Simulation summary

When a H interstitial in B2 BeNi is calculated with r²SCAN, the change in total magnetic moment of the cell on adding one H atom is 0.00 μB.

When interstitial H in PtCuBe2 in P21 is calculated with r²SCAN, the change in total magnetic moment of the cell on adding one H atom is 0.00 μB.

We ran r²SCAN on a H interstitial in wurtzite-derived BeSiN2 and found that its change in total magnetic moment of the cell on adding one H atom is 1 μB.

We ran r²SCAN on a H interstitial in gamma-GeSi2N4 and found that its change in total magnetic moment of the cell on adding one H atom is 1 μB.